Calculated properties

BaCrF<sub>4</sub> (I4/mcm), (101) surface plane, outermost layer F, subsurface Ba, from the bulk band edges by r²SCAN+U => ionization energy 3.56 eV
MnGeO<sub>3</sub> ilmenite, (01-12) surface plane, outermost layer O, subsurface O and Mn, from the bulk band edges by DFT-HSE06 => ionization energy 6.40 eV
SrPdWO<sub>6</sub> (P312), (11-22) surface plane, outermost layer O, subsurface 2 O, from the bulk band edges by DFT-HSE06 => ionization energy 7.70 eV
ordered Mg<sub>0.75</sub>Cd<sub>0.25</sub>Se (P-43m), (110) surface plane, outermost layer MgCdSe<sub>2</sub>, subsurface Mg<sub>2</sub>Se<sub>2</sub>, from the bulk band edges by DFT-HSE06 => ionization energy 6.84 eV
Gd3NbO7 (P-1), (102) surface, ending in O over O and O, from the bulk band edges by DFT-r2SCAN => ionization energy 6.39 eV
Ga2SnSe4 (Cccm), (010) surface, ending in half a plane of Sn over Se, from the bulk band edges by r²SCAN+rVV10 => ionization energy 5.22 eV
Ca3AsBr3 (Pm-3m), (100) surface, ending in CaBr2 over Ca2AsBr, from the bulk band edges by r²SCAN+rVV10 => ionization energy 4.21 eV
Na2Mn(SO4)2 (C2/c), (11-1) surface, ending in Na over O, O and SO2, from the bulk band edges by r²SCAN+U => ionization energy 5.83 eV